We ran GGA-PBEsol on the (11-20) surface of RhCo in P-6m2 (9.3 Å film) and found that its density of electronic states g(E) within roughly 0.2 eV on either side of the Fermi level is 1.320 states/eV per atom, its spin polarization near the Fermi level is -39.29 % and its maximum atom-resolved spin moment is 2.092 μ_B.